r2SCAN+rVV10//rev-vdW-DF2 gives the HCHO* → CH₂* + O* step on the (001) face of Al/Cu-terminated η2-CuAl, indexed with b < c < a (remark: the same calculation in rev-vdW-DF2 missed its lab check) an activation barrier from the adsorbed reactant of 0.98 eV and an energy of the transition state relative to the gas-phase reactant of -1.25 eV.